Computed values

- tricalcium dinitride (Ca3N2) [P6_3/mmc]: PET-OMAD-S (machine-learned potential) isotropic shear modulus μ (Hill approximation) 32.31 GPa, polycrystalline Young's modulus (Hill) 84.08 GPa, elastic modulus C11 113.8 GPa, elastic modulus C12 68.71 GPa, elastic modulus C13 41.59 GPa, elastic modulus C33 107.8 GPa
- Al5PtCo2 [I4/mmm]: PET-OMat-S (machine-learned potential) isotropic shear modulus μ (Hill approximation) 62.34 GPa, polycrystalline Young's modulus (Hill) 163.5 GPa, elastic modulus C11 252.4 GPa, elastic modulus C12 90.74 GPa, elastic modulus C13 114.5 GPa, elastic modulus C33 171.0 GPa
- BaZn2P2 [P-3m1]: BEEF-vdW isotropic shear modulus μ (Hill approximation) 38.04 GPa, polycrystalline Young's modulus (Hill) 93.40 GPa, elastic modulus C11 110.2 GPa, elastic modulus C12 23.98 GPa, elastic modulus C13 31.21 GPa
- LiVOsSn [F-43m]: optB88-vdW isotropic shear modulus μ (Hill approximation) 51.58 GPa, polycrystalline Young's modulus (Hill) 139.9 GPa, elastic modulus C11 215.3 GPa, elastic modulus C12 134.8 GPa, elastic modulus C44 60.92 GPa